Formula; Space group; Case; Functional; Remark; Result
monoclinic pentavanadium octasulfide; C2/m; Au_V defect (site 1 of 3), 1 in 10; PBEsol+DMFT; -; "largest long-lived d-shell local moment in the paramagnetic state 1.900 μB; max. d-shell μ_inst 2.370 μB"
V2NbWTe8; Pmm2; -; PBEsol+DMFT; -; "largest long-lived d-shell local moment in the paramagnetic state 0.920 μB; max. d-shell μ_inst 2.071 μB; QP mass enhancement 1.744"
NaCa3RuO6; R-3c; -; PBEsol+DMFT; not the ground state; "largest long-lived d-shell local moment in the paramagnetic state 2.342 μB; max. d-shell μ_inst 2.660 μB"
trigonal Ba3MnSb2O6; P-3; -; PBEsol+DMFT; -; "largest long-lived d-shell local moment in the paramagnetic state 4.765 μB; max. d-shell μ_inst 4.791 μB"
orthorhombic Ti2VO4; Fdd2; -; PBEsol+DMFT; -; "largest long-lived d-shell local moment in the paramagnetic state 1.600 μB; max. d-shell μ_inst 2.183 μB; QP mass enhancement 4.123"
monoclinic Na2MoCl4F2; C2/m; -; PBEsol+DMFT; -; "largest long-lived d-shell local moment in the paramagnetic state 1.874 μB; max. d-shell μ_inst 2.222 μB"
rhombohedral Na2MnSnBr6; R3; Na_Sn× defect, 40-atom cell; PBEsol+DMFT; -; "largest long-lived d-shell local moment in the paramagnetic state 4.824 μB; max. d-shell μ_inst 4.844 μB"
hexagonal Zr2RuGa3; P63/mmc; -; PBEsol+DMFT; -; "largest long-lived d-shell local moment in the paramagnetic state 0.071 μB; max. d-shell μ_inst 1.502 μB"